Computed values

Task: estimate the r2SCAN result for Zn4W2Ti5Sc (I4/mmm).
Answer: crystal density 7.804 g/cm³, average nearest-neighbor distance 2.733 Å, lattice constant a 4.539 Å, lattice constant c 18.87 Å, mean Ti–neighbor distance (8 nearest neighbors) 2.747 Å and mean Sc–neighbor distance (8 nearest neighbors) 2.835 Å

Q: What does rev-vdW-DF2 give for PSCl (P3m1)?
A: The crystal density is 2.680 g/cm³, the average nearest-neighbor distance is 2.454 Å, the lattice constant a is 3.469 Å, the lattice constant c is 5.857 Å and the average of the 6 shortest interatomic distances from the P site is 2.492 Å.

Q: What does PBEsol give for K3BrCl2F6 (C2/m)?
A: The crystal density is 2.272 g/cm³, the average nearest-neighbor distance is 2.095 Å, the lattice constant a is 7.477 Å, the b-axis lattice constant is 12.93 Å, the lattice constant c is 6.253 Å and the β (conventional cell) is 112.5 deg.

Task: estimate the r2SCAN result for PbSrTeO6 (P312).
Answer: crystal density 6.269 g/cm³, average nearest-neighbor distance 2.034 Å, lattice constant a 5.460 Å, lattice constant c 5.318 Å and average of the 6 shortest interatomic distances from the Pb site 2.173 Å

Task: estimate the r2SCAN result for Al4PtCuTa4 (Amm2).
Answer: crystal density 11.50 g/cm³, average nearest-neighbor distance 2.708 Å, lattice constant a 4.021 Å, b-axis lattice constant 4.035 Å, lattice constant c 19.41 Å and average of the 12 shortest interatomic distances from the Pt site 2.754 Å

Task: estimate the r2SCAN result for Ni2Cu2AsP (P4mm).
Answer: crystal density 7.665 g/cm³, average nearest-neighbor distance 2.314 Å, lattice constant a 3.673 Å, lattice constant c 5.626 Å and mean distance between the Cu site and its first-shell neighbors 2.731 Å

Q: What does r2SCAN give for RuW4Ta3 (Pmm2)?
A: The crystal density is 17.25 g/cm³, the average nearest-neighbor distance is 2.614 Å, the lattice constant a is 5.086 Å, the b-axis lattice constant is 5.119 Å, the lattice constant c is 5.100 Å and the average of the 14 shortest interatomic distances from the Ru site is 2.969 Å.

Task: estimate the HSE06 result for CuAg2AsS4 (I-42m).
Answer: crystal density 4.685 g/cm³, average nearest-neighbor distance 2.308 Å, lattice constant a 5.379 Å, lattice constant c 11.82 Å and average of the 4 shortest interatomic distances from the Ag site 2.549 Å

Q: What does r2SCAN give for ZrV2C2 (Immm)?
A: The crystal density is 5.854 g/cm³, the average nearest-neighbor distance is 2.072 Å, the lattice constant a is 3.113 Å, the b-axis lattice constant is 3.996 Å, the lattice constant c is 9.900 Å and the average of the 4 shortest interatomic distances from the V site is 2.024 Å.

Task: estimate the r2SCAN result for Cu2ZnMg2O5 (Imm2).
Answer: crystal density 4.591 g/cm³, average nearest-neighbor distance 1.952 Å, lattice constant a 3.166 Å, b-axis lattice constant 15.60 Å, lattice constant c 4.705 Å and average of the 4 shortest interatomic distances from the Cu site 1.969 Å

Task: estimate the r2SCAN result for GaZn2CsSe4 (I222).
Answer: crystal density 4.312 g/cm³, average nearest-neighbor distance 2.469 Å, lattice constant a 6.396 Å, b-axis lattice constant 8.469 Å, lattice constant c 9.231 Å and average of the 2 shortest interatomic distances from the Zn site 2.281 Å

Task: estimate the r2SCAN+rVV10 result for InScSb2Te6 (R3m).
Answer: crystal density 6.095 g/cm³, average nearest-neighbor distance 2.959 Å, lattice constant a 4.232 Å, lattice constant c 61.61 Å and average of the 6 shortest interatomic distances from the In site 3.027 Å

Task: estimate the r2SCAN result for HfTiC2 (R-3m).
Answer: crystal density 9.170 g/cm³, average nearest-neighbor distance 2.229 Å, lattice constant a 3.182 Å, lattice constant c 15.51 Å and average of the 6 shortest interatomic distances from the Hf site 2.282 Å

Q: What does r2SCAN give for Ni8Li3Cu (P-3m1)?
A: The crystal density is 7.056 g/cm³, the average nearest-neighbor distance is 2.424 Å, the lattice constant a is 4.929 Å, the lattice constant c is 6.194 Å, the mean Cu–neighbor distance (12 nearest neighbors) is 2.480 Å and the mean Li–neighbor distance (12 nearest neighbors) is 2.508 Å.

Q: What does PBEsol give for Hg2MgTeSSe (P21)?
A: The crystal density is 6.457 g/cm³, the average nearest-neighbor distance is 2.561 Å, the lattice constant a is 7.443 Å, the b-axis lattice constant is 7.077 Å, the lattice constant c is 7.464 Å and the β (conventional cell) is 119.7 deg.

Q: What does r2SCAN+D3(BJ) give for La2Te2S (R-3m)?
A: The crystal density is 5.286 g/cm³, the average nearest-neighbor distance is 3.097 Å, the lattice constant a is 4.486 Å, the lattice constant c is 30.56 Å and the average of the 6 shortest interatomic distances from the La site is 3.110 Å.

Task: estimate the r2SCAN result for SnAg4Au (C2/m).
Answer: crystal density 11.29 g/cm³, average nearest-neighbor distance 2.888 Å, lattice constant a 9.328 Å, b-axis lattice constant 4.284 Å, lattice constant c 5.855 Å and β (conventional cell) 110.1 deg

Q: What does r2SCAN give for CGeSi8 (R3m)?
A: The crystal density is 2.787 g/cm³, the average nearest-neighbor distance is 2.226 Å, the lattice constant a is 3.729 Å, the lattice constant c is 45.92 Å and the average of the 4 shortest interatomic distances from the C site is 2.147 Å.

Task: estimate the r2SCAN result for Ni2As (P4/nmm).
Answer: crystal density 8.610 g/cm³, average nearest-neighbor distance 2.319 Å, lattice constant a 3.578 Å, lattice constant c 5.795 Å and mean distance between the Ni site and its first-shell neighbors 2.535 Å

Q: What does r2SCAN give for Ni4Ti (I4/m)?
A: The crystal density is 8.315 g/cm³, the average nearest-neighbor distance is 2.453 Å, the lattice constant a is 5.639 Å, the lattice constant c is 3.550 Å and the average of the 12 shortest interatomic distances from the Ti site is 2.533 Å.

Task: estimate the r2SCAN result for SiSe2 (I-42d).
Answer: crystal density 3.897 g/cm³, average nearest-neighbor distance 2.289 Å, lattice constant a 5.887 Å, lattice constant c 9.147 Å and mean Se–neighbor distance (2 nearest neighbors) 2.289 Å
Experimentally, SiSe2 (phase not stated) has a density of 3.665 g/cm³.

Task: estimate the r2SCAN result for Ga4Pt2CaSr (Amm2).
Answer: crystal density 8.048 g/cm³, average nearest-neighbor distance 2.680 Å, lattice constant a 7.256 Å, b-axis lattice constant 4.200 Å, lattice constant c 10.79 Å and average of the 13 shortest interatomic distances from the Ca site 3.288 Å

Q: What does r2SCAN give for ZnAuY4 (P4/mmm)?
A: The crystal density is 6.362 g/cm³, the average nearest-neighbor distance is 3.071 Å, the lattice constant a is 3.571 Å, the lattice constant c is 12.65 Å and the average of the 8 shortest interatomic distances from the Au site is 3.085 Å.

Task: estimate the r2SCAN result for InZr3 (I4/mmm).
Answer: crystal density 7.157 g/cm³, average nearest-neighbor distance 3.090 Å, lattice constant a 4.370 Å, lattice constant c 9.439 Å and average of the 12 shortest interatomic distances from the In site 3.174 Å